Relaxed structures from a DFT study of interstitial O near the interface of amorphous HfO2 on amorphous InGa3Zn2O8

They can include metastable forms and reference structures, such as a clean host or a free molecule. Learned potentials proposed many of the starting structures, and made any amorphous part.

A periodic cell (Ga30Hf40In10O161Zn20, charge +2, net moment 2 μB), relaxed in HSE06:
261
Lattice="11 0 0 0 11 0 0 0 25.96" pbc="T T T"
Ga 0.89 4.853 0.19
O 0.636 1.312 0.348
Ga 1.828 9.333 0.551
O 4.523 5.745 0.735
O 4.298 10.984 0.656
O 0.594 8.001 0.8
O 10.287 5.832 0.943
O 3.472 8.457 0.911
Zn 4.77 1.888 0.984
In 9.739 2.438 1.071
O 7.716 9.953 1.322
Zn 7.29 0.846 1.699
O 1.834 5.495 1.693
O 7.194 5.853 1.707
Zn 7.098 7.956 1.77
In 9.782 9.816 1.833
O 1.021 10.346 1.924
Ga 1.391 1.278 2.096
O 6.229 2.611 2.137
Zn 5.709 4.572 2.078
Ga 4.503 9.768 2.085
O 3.144 2.006 2.162
Ga 0.51 6.764 2.273
O 9.053 7.776 2.34
O 0.58 3.007 2.357
In 3.461 6.754 2.446
O 9.347 0.864 2.453
O 8.92 3.722 2.546
Ga 8.903 5.606 2.529
Zn 2.609 3.819 2.671
O 5.222 8.065 2.844
O 5.765 0.047 2.967
O 1.706 7.859 3.152
O 4.214 4.872 3.359
O 3.34 10.16 3.463
Zn 7.563 2.87 3.608
O 10.593 5.78 3.554
Zn 4.033 1.008 3.676
Ga 1.509 9.672 3.705
Ga 0.131 4.04 3.845
O 1.16 0.754 4.049
O 10.259 9.65 3.995
O 8.174 6.046 4.298
Ga 6.749 10.662 4.44
In 10.071 0.796 4.467
In 9.021 7.957 4.474
O 1.864 4.177 4.56
Ga 5.449 7.887 4.675
O 7.081 8.9 4.687
O 3.418 6.841 4.836
O 8.009 0.985 4.912
O 10.2 2.948 5
O 6.605 3.555 5.089
Ga 3.404 5.014 5.12
O 3.688 1.921 5.281
Ga 7.177 5.198 5.537
O 1.578 9.327 5.562
O 5.867 6.454 5.701
O 5.864 0.273 5.94
In 1.86 1.327 5.973
Ga 2.686 7.994 6.018
Zn 5.054 2.922 6.121
O 4.492 8.699 6.229
O 10.775 0.365 6.53
O 9.638 7.929 6.457
Zn 10.942 9.35 6.585
Ga 7.439 1.161 6.723
Ga 10.357 3.398 6.758
O 4.032 4.529 6.806
Ga 4.65 10.403 6.937
O 10.454 5.146 7.232
O 0.981 2.685 7.284
O 7.875 5.161 7.271
O 2.989 0.053 7.379
Zn 5.568 7.269 7.374
O 6.273 2.326 7.571
O 9.015 2.328 7.568
Ga 9.061 6.58 7.569
O 1.968 7.404 7.608
O 8.265 10.777 7.732
Ga 9.882 0.636 8.175
Zn 0.845 5.891 8.193
O 7.32 7.588 8.23
O 5.742 10.114 8.418
O 0.29 9.856 8.604
In 7.616 3.619 8.707
Ga 4.104 4.705 8.707
Ga 7.503 9.357 8.695
Ga 2.073 10.4 8.84
O 4.464 6.731 8.877
Zn 1.624 2.723 9.009
O 3.649 2.911 9.139
Zn 5.341 1.787 9.171
O 10.081 6.891 9.171
Ga 2.737 7.392 9.327
O 5.875 4.646 9.513
O 2.309 5.446 9.507
O 3.274 9.197 9.585
O 1.812 0.824 9.937
Ga 10.618 8.703 9.929
O 9.812 1.016 10.012
O 8.828 9.31 10.057
Ga 4.9 9.902 10.072
O 7.047 2.077 10.155
In 6.221 6.637 10.164
O 1.229 7.797 10.437
O 4.672 0.617 10.534
O 8.705 4.181 10.489
Ga 9.424 5.884 10.643
O 6.251 8.808 10.597
O 0.959 3.213 10.732
Ga 8.232 0.952 10.998
In 3.215 1.963 11.108
Zn 0.365 0.51 11.151
O 8.025 6.887 11.158
Ga 1.729 4.867 11.329
O 10.863 5.437 11.641
Zn 7.169 3.476 11.698
O 3.363 3.956 11.706
Ga 7.864 8.822 11.659
O 0.039 9.611 11.717
O 5.149 6.568 11.976
In 10.225 3.15 12.069
O 7.8 10.659 12.222
Ga 1.153 8.023 12.297
O 8.334 2.077 12.523
Ga 4.589 4.949 12.546
O 2.031 6.293 12.666
O 4.885 9.902 12.782
O 2.831 1.053 12.929
O 0.067 1.337 12.91
O 5.276 0.007 12.992
O 5.938 3.834 13.062
O 1.127 3.861 13.307
Zn 6.084 7.367 13.449
O 7.724 8.235 13.392
Zn 10.36 10.363 13.397
O 10.699 7.585 13.459
O 2.457 8.623 13.49
O 9.536 4.324 13.679
Hf 0.153 5.625 13.79
Zn 2.511 10.434 13.927
Hf 1.755 2.238 14.093
Hf 7.479 0.821 14.155
O 4.198 5.336 14.344
Hf 3.162 7.06 14.623
Zn 9.113 7.686 14.617
O 8.979 10.669 14.76
O 5.027 7.881 14.941
O 0.563 10.43 14.949
O 5.786 1.881 14.976
Hf 5.281 3.817 15.192
O 1.599 5.878 15.241
O 8.636 2.12 15.297
O 6.285 10.484 15.34
O 3.173 2.936 15.43
Hf 8.854 4.159 15.638
O 7.019 4.928 15.552
O 10.001 5.888 15.56
O 3.073 10.747 15.706
O 0.766 1.9 15.783
Hf 10.091 0.829 16.056
O 8.04 7.827 16.195
Hf 4.804 0.555 16.346
Hf 6.247 8.739 16.433
O 2.711 7.875 16.5
Hf 1.342 9.444 16.539
O 10.918 7.942 16.809
O 10.983 3.963 16.93
Hf 0.578 6 16.994
Hf 1.958 2.941 17.198
O 5.324 3.985 17.19
O 10.431 10.325 17.445
O 8.447 4.278 17.626
O 5.51 7.2 17.627
O 4.891 9.797 17.599
O 6.116 1.191 17.746
O 9.598 1.725 17.833
Hf 6.797 5.55 17.838
O 3.591 1.788 17.875
O 2.158 4.834 17.928
Hf 9.125 8.419 17.862
O 7.523 9.656 17.987
O 2.217 10.002 18.152
Hf 3.685 8.115 18.449
O 1.141 1.7 18.59
O 8.238 6.796 18.716
Hf 10.075 3.597 18.822
Hf 5.345 2.791 18.884
O 10.763 5.72 18.869
O 1.722 7.555 19.049
Hf 10.256 0.405 19.244
Hf 6.629 0.019 19.366
Hf 2.785 0.505 19.421
O 6.168 4.704 19.497
O 3.853 6.38 19.616
O 10.159 8.42 19.601
O 7.035 2.082 19.888
Hf 1.816 5.638 19.891
O 4.741 0.946 20.035
O 3.593 9.401 20.081
O 0.784 3.884 20.237
O 8.898 4.462 20.197
O 8.549 10.794 20.151
O 0.888 10.764 20.27
O 9.98 2.057 20.399
O 4.229 3.427 20.462
Hf 9.49 6.423 20.457
Hf 0.957 8.748 20.591
O 6.303 9.808 21.019
O 2.429 1.628 21.162
Hf 4.742 5.324 21.192
Hf 7.649 3.321 21.347
O 0.432 6.746 21.272
O 8.15 7.665 21.352
Hf 0.618 2.332 21.526
O 2.681 5.582 21.722
Hf 4.504 9.062 21.889
Hf 8.247 9.607 21.861
O 6.63 4.914 22.023
O 5.356 7.183 21.993
O 10.382 9.449 21.989
Hf 4.257 2.03 22.07
O 2.358 8.416 22.104
O 9.129 5.614 22.412
O 6.26 2.171 22.539
O 4.274 10.977 22.543
O 4.251 3.988 22.921
Hf 7.276 6.668 22.945
O 8.73 2.816 22.966
O 0.495 3.496 23.123
Hf 1.689 6.756 23.078
O 0.487 0.95 23.226
O 7.285 8.695 23.506
O 8.773 10.734 23.53
Hf 10.776 10.16 23.803
Hf 9.674 4.391 23.907
O 3.2 1.715 24.047
O 0.399 8.191 23.981
O 4.319 8.922 24.029
Hf 7.123 2.2 24.432
O 3.156 6.362 24.395
O 0.354 5.783 24.506
O 5.835 5.969 24.482
Hf 3.949 10.853 24.567
O 6.109 0.301 24.694
Hf 1.292 2.202 24.663
O 8.563 6.487 24.681
Hf 4.169 4.492 24.808
O 1.931 10.271 24.949
O 8.073 3.895 25.113
Hf 7.55 9.964 25.156
O 5.444 3.007 25.414
Hf 10.239 7.347 25.392
Hf 4.677 7.459 25.37
O 10.71 3.494 25.533
O 2.358 3.833 25.485
O 9.663 9.393 25.542
Zn 7.25 5.477 25.806
O 8.235 1.257 25.888
O 6.338 8.379 25.954

A periodic cell (Ga30Hf40In10O160Zn20), relaxed in r2SCAN:
260
Lattice="11 0 0 0 11 0 0 0 25.96" pbc="T T T"
O 6.317 8.419 0.028
Ga 0.886 4.839 0.194
O 0.657 1.319 0.335
Ga 1.837 9.348 0.529
O 4.468 5.831 0.646
O 4.339 0.011 0.652
O 0.526 8.073 0.841
O 3.483 8.489 0.88
Zn 4.86 1.916 0.998
O 10.309 5.83 0.953
In 9.758 2.425 1.057
O 7.756 9.963 1.329
Zn 7.331 0.824 1.728
O 1.863 5.491 1.671
O 7.159 5.767 1.801
Zn 7.088 7.943 1.79
In 9.835 9.792 1.808
O 1.087 10.364 1.919
Ga 1.452 1.282 2.083
O 3.209 2.022 2.143
Ga 4.535 9.755 2.06
O 6.357 2.507 2.202
O 0.643 3.019 2.328
Ga 0.574 6.768 2.269
O 9.017 7.75 2.316
In 3.542 6.727 2.392
O 9.398 0.866 2.471
Ga 8.938 5.634 2.526
O 9.026 3.733 2.58
Zn 2.647 3.819 2.678
Zn 5.984 4.406 2.67
O 5.259 8.051 2.854
O 5.805 10.991 2.987
O 1.8 7.845 3.118
O 4.233 4.877 3.381
O 3.391 10.151 3.46
Zn 4.117 0.987 3.643
O 10.644 5.817 3.558
Zn 7.84 2.705 3.71
Ga 1.576 9.639 3.707
Ga 0.138 4.046 3.814
O 10.348 9.613 3.945
O 1.229 0.75 4.025
O 8.255 6.05 4.313
In 10.155 0.748 4.497
O 1.877 4.211 4.545
In 9.103 7.947 4.488
Ga 6.785 10.631 4.473
Ga 5.47 7.868 4.707
O 7.139 8.866 4.688
O 6.564 3.725 4.769
O 8.062 0.996 4.907
O 3.482 6.876 4.89
O 10.243 2.949 5
O 3.765 1.956 5.201
Ga 3.405 5.04 5.154
Ga 7.271 5.208 5.561
O 1.651 9.302 5.572
O 5.923 6.427 5.714
In 1.967 1.27 5.943
O 5.956 0.216 6
Zn 5.136 2.971 5.999
Ga 2.778 8.006 6.128
O 4.598 8.69 6.325
O 9.807 7.883 6.44
O 10.872 0.336 6.516
Zn 0.046 9.329 6.677
Ga 7.53 1.134 6.78
Ga 10.511 3.397 6.769
O 4.059 4.49 6.806
Ga 4.772 10.374 7.082
O 1.154 2.671 7.257
O 10.575 5.125 7.311
O 7.973 5.172 7.278
O 3.067 0.034 7.354
O 6.373 2.446 7.376
Zn 5.714 7.241 7.409
O 9.113 2.354 7.504
Ga 9.136 6.631 7.614
O 2.061 7.42 7.717
O 8.406 10.749 7.722
Ga 9.984 0.72 8.171
O 7.455 7.697 8.155
Zn 0.97 5.861 8.286
O 0.467 9.778 8.626
O 5.762 10.474 8.633
In 7.677 3.583 8.731
Ga 4.232 4.636 8.719
O 4.571 6.664 8.842
Ga 7.509 9.455 8.816
Ga 2.242 10.285 8.837
Zn 1.937 2.398 8.925
Zn 5.457 1.567 8.978
O 3.905 2.787 9.152
O 10.23 6.883 9.201
O 5.994 4.617 9.489
Ga 2.88 7.373 9.454
O 3.526 9.146 9.523
O 7.364 1.707 9.645
O 2.458 5.46 9.595
O 10.543 1.278 9.786
O 2.269 0.643 10.039
Ga 10.745 8.708 9.99
O 8.962 9.256 10.067
In 6.245 6.582 10.211
O 6.409 8.794 10.43
O 8.835 4.109 10.506
O 1.363 7.878 10.612
Ga 4.868 9.866 10.635
O 1.521 3.116 10.656
Ga 9.596 5.871 10.665
O 5.144 0.75 10.944
O 8.108 6.754 11.131
Zn 0.743 0.317 11.199
Ga 7.052 0.976 11.223
In 10.51 2.931 11.166
In 3.425 2.021 11.305
Ga 1.992 4.819 11.423
O 0.038 5.139 11.491
Ga 7.952 8.691 11.606
O 3.685 4.033 11.786
O 10.966 9.626 11.845
O 5.014 6.718 11.903
O 7.757 10.558 12.139
Zn 7.945 3.933 12.437
O 4.475 9.491 12.385
Ga 1.009 8.057 12.497
O 10.666 1.366 12.554
O 7.355 2.057 12.635
Ga 4.785 5.118 12.703
O 2.448 0.946 12.846
O 2.069 6.295 12.778
Zn 9.567 10.782 12.876
O 1.159 3.681 13.231
O 10.454 7.239 13.17
Zn 5.638 8.147 13.193
O 6.324 4.371 13.251
O 7.564 8.17 13.318
Zn 3.227 10.257 13.549
O 9.335 4.446 13.639
Hf 0.157 5.397 13.735
O 1.953 8.618 14.04
Hf 1.134 1.921 14.111
Hf 6.96 1.063 14.333
O 4.253 5.213 14.528
Zn 8.843 7.288 14.474
O 8.659 0.025 14.693
Hf 3.1 6.906 14.691
O 5.15 1.986 14.936
O 4.868 7.932 14.963
O 0.469 0.074 15.197
O 10.39 2.472 15.177
Hf 5.793 3.976 15.225
O 1.562 5.685 15.265
O 5.955 10.562 15.334
O 7.628 2.616 15.363
O 3.12 10.517 15.451
O 2.321 2.419 15.63
O 10.065 5.873 15.579
Hf 9.1 4.069 15.795
O 7.248 5.254 15.786
Hf 9.802 0.808 16.082
O 8.011 7.999 16.092
Hf 1.427 9.527 16.171
Hf 4.478 0.659 16.368
Hf 6.154 8.791 16.394
O 2.603 7.679 16.58
O 10.933 8.08 16.678
Hf 0.679 6.206 17.011
O 0.044 3.999 17.063
O 5.353 4.051 17.194
Hf 1.893 3.086 17.395
O 10.171 10.349 17.488
O 5.479 7.247 17.617
O 6.004 1.206 17.667
O 8.473 4.288 17.727
O 4.801 9.816 17.694
O 9.445 1.815 17.846
Hf 9.112 8.5 17.756
O 3.522 1.859 17.948
Hf 6.834 5.627 17.853
O 7.437 9.683 17.938
O 2.15 10.102 17.888
O 2.256 5 17.976
Hf 3.634 8.126 18.4
O 0.989 1.676 18.53
O 8.242 6.862 18.68
Hf 5.326 2.833 18.858
Hf 10.045 3.64 18.881
O 10.759 5.77 18.86
O 1.661 7.585 19.02
Hf 10.161 0.44 19.216
Hf 6.519 0.01 19.285
Hf 2.71 0.455 19.386
O 6.181 4.711 19.547
O 10.136 8.445 19.56
O 3.854 6.502 19.69
O 6.987 2.088 19.835
Hf 1.799 5.686 19.907
O 4.68 0.942 20.018
O 3.341 9.463 20.065
O 8.453 10.816 20.127
O 0.837 3.872 20.18
O 0.817 10.776 20.213
O 8.913 4.536 20.292
O 9.914 2.097 20.433
O 4.193 3.461 20.446
Hf 9.475 6.517 20.438
Hf 0.938 8.776 20.556
O 6.199 9.784 20.963
O 2.383 1.623 21.117
Hf 4.745 5.353 21.212
Hf 7.596 3.337 21.295
O 0.411 6.777 21.265
O 8.072 7.699 21.32
Hf 0.585 2.345 21.513
O 2.659 5.584 21.734
Hf 8.161 9.638 21.824
Hf 4.407 9.066 21.865
Hf 4.224 2.044 22.028
O 5.321 7.209 22.039
O 10.314 9.456 21.959
O 6.639 4.939 22.054
O 2.313 8.434 22.124
O 6.232 2.171 22.506
O 9.159 5.753 22.483
O 4.235 10.99 22.514
O 8.692 2.873 22.939
O 4.255 4.009 22.926
Hf 7.279 6.693 22.982
O 0.476 3.524 23.096
Hf 1.651 6.759 23.078
O 0.459 0.958 23.2
O 7.277 8.714 23.525
O 8.726 10.78 23.493
Hf 10.719 10.166 23.762
Hf 9.642 4.421 23.906
O 3.184 1.732 24.01
O 0.357 8.203 23.978
O 4.308 8.962 23.993
O 3.143 6.391 24.348
Hf 7.126 2.206 24.401
O 0.338 5.796 24.524
O 5.848 5.976 24.482
Hf 1.284 2.204 24.636
Hf 3.95 10.882 24.556
O 6.101 0.322 24.662
Hf 4.168 4.516 24.832
O 8.503 6.493 24.782
O 1.935 10.289 24.928
O 8.063 3.897 25.133
Hf 7.541 9.992 25.165
Hf 4.678 7.478 25.328
O 5.457 3.017 25.408
Hf 10.206 7.351 25.401
O 10.699 3.494 25.507
O 2.349 3.835 25.463
O 9.639 9.417 25.506
O 8.246 1.244 25.859
Zn 7.15 5.411 25.894
